We ran DFT-LDA on a neutral vacancy on the Ti sublattice (8-fold site) in tetragonal Mo2NiTi3 (space group P4/mmm, #123) (24-atom cell) and found that its density of states within about 0.4 eV of the Fermi level is 1.166 states/eV per atom.
We ran HSE06 hybrid DFT on cubic AuInSb (space group F-43m, #216) and found that its density of states within about 0.4 eV of the Fermi level is 0.473 states/eV per atom.
When monoclinic N5Zr6 (space group C2/m, #12) is calculated with DFT (PBEsol), the density of states within about 0.4 eV of the Fermi level is 0.363 states/eV per atom.
We ran r2SCAN meta-GGA on Pb substituting for Ag in Y3Ag2Al (space group P4/mmm) (1 in 8) and found that its density of states within about 0.4 eV of the Fermi level is 0.637 states/eV per atom.
When a S-on-P substitution in hexagonal C2Cr4GeP (space group P-6m2, #187) (1 in 4) is calculated with DFT (PBEsol) (remark: doubtful), the density of states within about 0.4 eV of the Fermi level is 0.943 states/eV per atom, the spin polarisation near the Fermi level is 12.65 %, the net spin moment of the cell is 6.162 μB and the largest spin moment on one atom is 0.605 μB.
When Sr substituting for La in LaNi2In (space group P63/mmc) (1 in 8) is calculated with HSE12, the density of states within about 0.4 eV of the Fermi level is 0.490 states/eV per atom.
When rhombohedral FeLa (space group R-3m, #166) is calculated with DFT (PBEsol), the density of states within about 0.4 eV of the Fermi level is 1.214 states/eV per atom, the spin polarisation near the Fermi level is -5.57 % and the largest spin moment on one atom is 1.166 μB.
When neutral Ge on the Fe site (next to 1 Co, 9 Fe and 4 Ge) in rhombohedral CoFe4Ge2 (space group R-3m, #166) (28-atom cell) is calculated with HSE06 hybrid DFT (remark: doubtful: the cells may be in different spin or electronic states, so their differences needn't come from the stated change), the density of states within about 0.4 eV of the Fermi level is 0.300 states/eV per atom, the spin polarisation near the Fermi level is -30.09 % and the net spin moment of the cell is 45.87 μB.
We ran r2SCAN meta-GGA on a Pt-on-Ni substitution (site 3 of 4) in rhombohedral FeNi (space group R3m, #160) (25% Pt) and found that its density of states within about 0.4 eV of the Fermi level is 0.879 states/eV per atom, its spin polarisation near the Fermi level is -67.54 %, its net spin moment of the cell is 14.01 μB and its largest spin moment on one atom is 3.025 μB.
When cubic HfV3 (space group Fm-3m, #225) is calculated with PBEsol+SOC, the density of states within about 0.4 eV of the Fermi level is 1.766 states/eV per atom.
We ran HSEsol on orthorhombic Cr3Ta13 (space group Amm2, #38) and found that its density of states within about 0.4 eV of the Fermi level is 0.939 states/eV per atom.
When monoclinic Mn4OsSi (space group P2/m, #10) is calculated with HSEsol, the density of states within about 0.4 eV of the Fermi level is 0.569 states/eV per atom, the spin polarisation near the Fermi level is -30.76 % and the largest spin moment on one atom is 3.783 μB.
When a neutral vacancy on the Ga sublattice in monoclinic AgAl5Ga2 (space group C2/m, #12) (32-atom cell) is calculated with HISS, the density of states within about 0.4 eV of the Fermi level is 0.302 states/eV per atom.
We ran HSE12s on V2TiGa2 (space group P4/mbm) and found that its density of states within about 0.4 eV of the Fermi level is 0.657 states/eV per atom.
When an In-on-Zn substitution (4-fold site) in tetragonal Ba2MgSi4Zn3 (space group P-4m2, #115) (1 in 12) is calculated with HSE06 hybrid DFT, the density of states within about 0.4 eV of the Fermi level is 0.181 states/eV per atom.
We ran DFT (PBEsol) on a Mg-on-Sn substitution in tetragonal Ag2BaGaSn (space group P4/nmm, #129) (25% Mg) (remark: doubtful) and found that its density of states within about 0.4 eV of the Fermi level is 0.494 states/eV per atom.
When a neutral vacancy on the N sublattice in rhombohedral Hf6InN (space group R-3, #148) (32-atom cell) is calculated with OFR2, the density of states within about 0.4 eV of the Fermi level is 0.837 states/eV per atom.
We ran HISS on neutral B in an interstitial position in orthorhombic Mg2Pd3Pt (space group Cmmm, #65) (36-atom cell) and found that its density of states within about 0.4 eV of the Fermi level is 0.268 states/eV per atom.
When neutral O in an interstitial position in orthorhombic CGe2Si5 (space group Amm2, #38) (32-atom cell) is calculated with DFT (PBEsol), the density of states within about 0.4 eV of the Fermi level is 0.103 states/eV per atom.
When a neutral vacancy on the O sublattice in triclinic B2La5N4O2 (space group P-1, #2) (26-atom cell) is calculated with r2SCAN meta-GGA, the density of states within about 0.4 eV of the Fermi level is 0.281 states/eV per atom.
We ran DFT (PBEsol) on a neutral vacancy on the Pt sublattice (next to 3 Mo and 9 Pt) in hexagonal MoPt5 (space group P-62m, #189) (36-atom cell) and found that its density of states within about 0.4 eV of the Fermi level is 1.014 states/eV per atom.
We ran r²SCAN+D3(BJ)+SOC on neutral Ru on the Al site in tetragonal Al2Ru3Ti (space group P4/mmm, #123) (24-atom cell) and found that its density of states within about 0.4 eV of the Fermi level is 0.572 states/eV per atom.
When CuGe3As4 (space group Pmn21) is calculated with r²SCAN+D3(BJ)-ATM, the density of states within about 0.4 eV of the Fermi level is 0.346 states/eV per atom.
We ran r2SCAN meta-GGA on Sn substituting for S in famatinite Cu3SbS4 (space group I-42m) (25% Sn) and found that its density of states within about 0.4 eV of the Fermi level is 0.353 states/eV per atom.
We ran HSE12 on Sc2Pd5Al (space group Pbam) and found that its density of states within about 0.4 eV of the Fermi level is 0.379 states/eV per atom.
We ran HSEsol on a Ta-on-Ti substitution (15-fold site) in orthorhombic Pt2Si3Ti3 (space group Cmcm, #63) (1 in 18) and found that its density of states within about 0.4 eV of the Fermi level is 0.390 states/eV per atom.
When a Ge-on-Sn substitution (site 1 of 2) in tetragonal InSn3Te4 (space group P4/mmm, #123) (1 in 12) is calculated with r²SCAN+SOC, the density of states within about 0.4 eV of the Fermi level is 0.248 states/eV per atom.
When a Zr-on-Ti substitution in tetragonal Al2AuTi (space group P4/mmm, #123) (8.33% Zr) is calculated with HSE06 hybrid DFT, the density of states within about 0.4 eV of the Fermi level is 0.371 states/eV per atom.
We ran HSE06 hybrid DFT on neutral Pt on the Ge site in tetragonal Ge2PtZr2 (space group P4/mbm, #127) (30-atom cell) (remark: doubtful: the average over energy may be far from the value at the Fermi level itself, and can even change the other way) and found that its density of states within about 0.4 eV of the Fermi level is 0.312 states/eV per atom.
We ran r2SCAN meta-GGA on a neutral vacancy on the Ni sublattice in rhombohedral Ba2NiRh (space group R3m, #160) (28-atom cell) and found that its density of states within about 0.4 eV of the Fermi level is 0.838 states/eV per atom, its spin polarisation near the Fermi level is -6.38 %, its net spin moment of the cell is 5.001 μB and its largest spin moment on one atom is 0.158 μB.
We ran rMS-RPBEl on a Zr-on-Nb substitution (7-fold site) in orthorhombic B3Nb2 (space group Cmcm, #63) (12.5% Zr) and found that its density of states within about 0.4 eV of the Fermi level is 0.279 states/eV per atom.
When NiCuZnAl (space group P4mm) is calculated with WC, the density of states within about 0.4 eV of the Fermi level is 0.349 states/eV per atom.